Computed values

BaMg₂Ag₄ [I4/mmm, tetragonal], Ca dopant on a Mg site, site fraction 1/8 by SG4 => average DOS within approximately ±0.4 eV of the Fermi level 0.406 states/eV per atom
TaRuPtPd [Pmmm, orthorhombic] by r2SCAN+SOC => average DOS within approximately ±0.4 eV of the Fermi level 0.564 states/eV per atom
CaPdAgZn [R3m, rhombohedral], (11-20) surface, film thickness 4.4 Å by HSE06 (remark: doubtful) => work function φ 3.88 eV
dihafnium sulfide [P-3m1, trigonal], (11-20) surface, film thickness 6.8 Å by r2SCAN+SOC (remark: doubtful: it includes the strain energy of another functional's geometry) => surface formation energy 1.88 J m⁻²
Ti₃Bi [I4/mcm, tetragonal] by PET-OMAD-S (machine-learned potential) => V/N 18.6 Å³ per atom
KCuF3 [Pm-3m], Li substituting for Cu, 1 in 7 by PBEsol => average DOS within approximately ±0.4 eV of the Fermi level 0.315 states/eV per atom
Pd₂AuSn₄ [R-3m, rhombohedral], (10-11) surface, film thickness 11.2 Å by r2SCAN => nearest-neighbor distance averaged over all atoms 2.724 Å, distance between the top and bottom atomic planes of the slab 9.620 Å, minimum interatomic distance 2.671 Å
CaPtP [P-3m1, trigonal], neutral Pt vacancy, 54 atoms per supercell by r2SCAN => mean outward displacement of first-shell atoms from the defect site 0.072 Å, maximum atomic displacement in the host lattice 0.121 Å
NbW₃Co₃NiGe₄ [Pm, monoclinic] by LDA (remark: doubtful: it includes the strain energy of another functional's geometry) => E_form -0.21 eV atom⁻¹
Ti₄SiC₂Sb [P-6m2, hexagonal], neutral Sb vacancy, 32-site supercell, all Δμ = 0 relative to the elemental phases by PET-OMat-S (machine-learned potential) => defect formation enthalpy ΔH_f 0.61 eV
RhAg₂Zn₅ [I4/mmm, tetragonal], (1 0 0) surface, film thickness 5.9 Å by PBEsol => work function φ 4.44 eV
ordered Ni₄Zn₀.₅Hg₂.₅Ge [Amm2, orthorhombic] by PBEsol => reflectance (589 nm) 47.62 %, refractive index at 589 nm 2.492, extinction coefficient at 589 nm 2.614, refractive index at 193 nm 1.194, extinction coefficient at 193 nm 2.259
aluminium antimonide [P4₂/mnm, tetragonal] by PET-MAD-S 1.6 (machine-learned potential) => E_form -0.19 eV atom⁻¹; vs measured: AlSb (zincblende, F-43m): formation enthalpy = -50.2 kJ/mol, or -0.26 eV/atom (300 K)
Y₄ZnSe₃ [Pm-3m, cubic], Ni dopant on a Zn site, site fraction 1/4 by r2SCAN (remark: doubtful: the moment doesn't fit the electron count, so bands are partly filled on this k-mesh) => net spin magnetic moment per cell 4.845 μB, largest local magnetic moment (spin contribution) 0.234 μB
IrAlO₄ [I4₁md, tetragonal], neutral N interstitial, 48 atoms per supercell by r2SCAN+SOC => average DOS within approximately ±0.4 eV of the Fermi level 0.301 states/eV per atom
Ca₂Pd₄ZnSb₃ [P-4m2, tetragonal], neutral Pd vacancy (site 1 of 3), 30 atoms per supercell by AM05 => average DOS within approximately ±0.4 eV of the Fermi level 0.447 states/eV per atom